DFT results

formula  space group  case  theory  remark  result
hexagonal tantalum disilicide (TaSi2)  P6222  vacancy-mediated Si self-diffusion jump, 2.83 Å jump with fractional vector 0.32, -0.37, 0  r2SCAN  not checked against measurements  migration barrier 0.50 eV
cubic elemental tantalum (Ta)  Im-3m  hop of a single Fe impurity into an adjacent Ta vacancy, 2.86 Å jump with fractional vector 0.5, 0.5, 0.5  RPBE  not checked against measurements  migration barrier 0.77 eV
rhombohedral Al5Mo  R-3c  vacancy-mediated Al self-diffusion jump, 2.79 Å jump with fractional vector -0.66, -0.34, 0, from the 18e Al site to an equivalent one  RPBE  not checked against measurements  migration barrier 0.45 eV
tetragonal niobium trialuminide (Al3Nb)  I4/mmm  vacancy-mediated Al self-diffusion jump, 2.88 Å jump with fractional vector -0.5, 0, -0.25, from the 2b Al site to the 4d Al site, D022 structure  RPBE  not checked against measurements  migration barrier 0.76 eV; saddle-point energy relative to the final state of the forward jump 1.17 eV
TiSi  Pnma  jump of one host Ti atom into a neighboring Ti vacancy, 3.19 Å jump with fractional vector -0.35, 0.5, 0.26  RPBE  not checked against measurements  migration barrier 2.83 eV
orthorhombic HfAl  Cmcm  vacancy-mediated Al self-diffusion jump, 4.18 Å jump with fractional vector 1, 0.14, 0.5  r2SCAN  not checked against measurements; another atom leaves its site on the way  migration barrier 5.08 eV
cubic copper (Cu)  Fm-3m  hop of a single Mg impurity into an adjacent Cu vacancy, 2.53 Å jump with fractional vector 0, 0.5, 0.5  r2SCAN  not checked against measurements  migration barrier 0.31 eV
orthorhombic scandium monosilicide (ScSi)  Cmcm  vacancy-mediated Si self-diffusion jump, 3.99 Å jump with fractional vector -1, 0, 0  RPBE  not checked against measurements; not relaxed in its magnetic state  migration barrier 3.67 eV
tetragonal dihafnium silicide (Hf2Si)  I4/mcm  vacancy-mediated Hf self-diffusion jump, 3.11 Å jump with fractional vector 0.19, -0.19, -0.5  PBEsol  not checked against measurements  migration barrier 1.83 eV
cubic elemental rhodium (Rh)  Fm-3m  vacancy-mediated Rh self-diffusion jump, 2.69 Å jump with fractional vector 0, 0.5, 0.5  RPBE  not checked against measurements  migration barrier 1.69 eV
cubic Al2Lu  Fd-3m  vacancy-mediated Al self-diffusion jump, 2.72 Å jump with fractional vector 0.25, 0, 0.25  r2SCAN  not checked against measurements  migration barrier 0.84 eV
Ir  Fm-3m  jump of one solute Ti atom into a neighboring Ir vacancy, 2.72 Å jump with fractional vector 0, 0.5, 0.5  PBEsol  not checked against measurements  migration barrier 1.63 eV
orthorhombic ZrAl  Cmcm  vacancy-mediated Zr self-diffusion jump, 3.37 Å jump with fractional vector 1, 0, 0  r2SCAN  not checked against measurements  migration barrier 2.55 eV
CaSi2  R-3m  jump of one host Ca atom into a neighboring Ca vacancy, 3.87 Å jump with fractional vector 0, 1, 0  r2SCAN  not checked against measurements  migration barrier 1.22 eV
Ru  P63/mmc  jump of one solute Pd atom into a neighboring Ru vacancy, 2.64 Å jump with fractional vector 0.33, 0.67, 0.5  RPBE  not checked against measurements  migration barrier 1.76 eV
cubic wolfram (W)  Im-3m  hop of a single Cr impurity into an adjacent W vacancy, 2.74 Å jump with fractional vector 0.5, 0.5, 0.5  PBEsol  not checked against measurements  migration barrier 1.50 eV
Pd2Al3  P-3m1  jump of one host Pd atom into a neighboring Pd vacancy, 2.93 Å jump with fractional vector 0.33, 0.67, -0.31  PBEsol  not checked against measurements  migration barrier 2.43 eV
monoclinic AuAl  P21/m  vacancy-mediated Au self-diffusion jump, 3.1 Å jump with fractional vector -0.12, 0, -0.48, from the 2e Au site whose nearest neighbor is Al at 2.61 Å to the 2e Au site whose nearest neighbor is Al at 2.59 Å, cell with β = 92°  r2SCAN  not checked against measurements  migration barrier 1.30 eV; saddle-point energy relative to the final state of the forward jump 1.19 eV
cubic aluminium (Al)  Fm-3m  hop of a single Pd impurity into an adjacent Al vacancy, 2.83 Å jump with fractional vector 0, 0.5, 0.5  PBEsol  not checked against measurements  migration barrier 0.88 eV
orthorhombic titanium disilicide (TiSi2)  Cmcm  vacancy-mediated Si self-diffusion jump, 3.15 Å jump with fractional vector 0, -0.19, 0.5, from the 4c Si site whose nearest neighbor is Si at 2.38 Å to the 4c Si site whose nearest neighbor is Si at 2.51 Å  RPBE  not checked against measurements  migration barrier 1.47 eV; saddle-point energy relative to the final state of the forward jump 1.73 eV
cubic molybdenum (Mo)  Im-3m  hop of a single Ag impurity into an adjacent Mo vacancy, 2.73 Å jump with fractional vector 0.5, 0.5, 0.5  r2SCAN  not checked against measurements  migration barrier 0.67 eV
cubic ruthenium monosilicide (RuSi)  Pm-3m  vacancy-mediated Si self-diffusion jump, 2.91 Å jump with fractional vector 1, 0, 0  PBEsol  not checked against measurements  migration barrier 1.97 eV
cubic columbium (Nb)  Im-3m  hop of a single In impurity into an adjacent Nb vacancy, 2.86 Å jump with fractional vector 0.5, 0.5, 0.5  r2SCAN  not checked against measurements  migration barrier 0.85 eV
tetragonal ditantalum silicide (Ta2Si)  I4/mcm  vacancy-mediated Ta self-diffusion jump, 2.85 Å jump with fractional vector 0.33, -0.33, 0  RPBE  not checked against measurements  migration barrier 1.35 eV